[DFT (PBE)] PtCuAl₄ in No. 123 (remark: without LO-TO splitting): top zone-centre optical mode = 312 cm^-1
[BLYP+D3] In₂SeS in No. 160 (remark: without LO-TO splitting): top zone-centre optical mode = 251 cm^-1
[DFT (PBEsol)] HfZrN₂ in No. 187 (remark: without LO-TO splitting): top zone-centre optical mode = 657 cm^-1
[DFT (PBEsol)] MgHgZn₂S₄ in No. 156 (remark: without LO-TO splitting): top zone-centre optical mode = 381 cm^-1
[DFT (PBEsol)] Cd2AsCl in R3m (remark: without LO-TO splitting): top zone-centre optical mode = 221 cm^-1
[DFT (LDA)] MoSeTe in No. 160 (remark: without LO-TO splitting): top zone-centre optical mode = 321 cm^-1
[DFT (PBE)] CrMoCN in No. 156 (remark: doubtful; without LO-TO splitting): top zone-centre optical mode = 689 cm^-1
[DFT (PBE)] Fe₂CoPd in No. 123 (remark: without LO-TO splitting): top zone-centre optical mode = 252 cm^-1
[MACE-MPA-0 (machine-learned potential)] IrPd in No. 123 (remark: without LO-TO splitting): top zone-centre optical mode = 185 cm^-1
[SevenNet-l3i5 (machine-learned potential)] Mn₂FeSn in No. 40 (remark: without LO-TO splitting): top zone-centre optical mode = 261 cm^-1
[DFT (LDA)] graphite (C) in No. 194, sheet, 2 monolayers (remark: without LO-TO splitting): top zone-centre optical mode = 1616 cm^-1
[PET-MAD-S 1.6 (machine-learned potential)] MgInAl₂Si₂ in No. 31 (remark: without LO-TO splitting): top zone-centre optical mode = 356 cm^-1
[PET-OMat-S (machine-learned potential)] InBP₂ in No. 160 (remark: without LO-TO splitting): top zone-centre optical mode = 700 cm^-1
[DFT (PBE)] ScAlO3 in R3c (remark: without LO-TO splitting): top zone-centre optical mode = 678 cm^-1
[rigid-ion Morse (force field)] TiSiO4 in Cmmm (remark: without LO-TO splitting): top zone-centre optical mode = 953 cm^-1
[MACE-MPA-0 (machine-learned potential)] MnFePtNi in No. 99 (remark: without LO-TO splitting): top zone-centre optical mode = 237 cm^-1